{"formula": "Mg2ZnO3", "sg": "Immm", "case": "As substituting for O (site 1 of 2), 16.7% As", "xc": "PBE+D3(BJ)", "remark": "doubtful: the moment doesn't fit the electron count, so bands are partly filled on this k-mesh", "net spin magnetic moment per cell [Bohr magnetons]": 0.779, "highest spin magnetic moment among all atomic sites [Bohr magnetons]": 0.264}